First-principles data

G0W0@ωB97X-D3(BJ)//ωB97X-D3(BJ) predicts that gaseous SiCl2(NHtBu) (name: (tert-butylamido)dichlorosilicon) (remark: not checked against measurements) has an electron binding energy of occupied level 13, numbered downward from the highest with degenerate levels taken together of 13.9 eV, an electron binding energy of occupied level 14, numbered downward from the highest with degenerate levels taken together of 14.3 eV, an electron binding energy of occupied level 15, numbered downward from the highest with degenerate levels taken together of 14.8 eV, an electron binding energy of occupied level 16, numbered downward from the highest with degenerate levels taken together of 15.6 eV, an electron binding energy of occupied level 17, numbered downward from the highest with degenerate levels taken together of 16.5 eV and an electron binding energy of occupied level 18, numbered downward from the highest with degenerate levels taken together of 17.6 eV.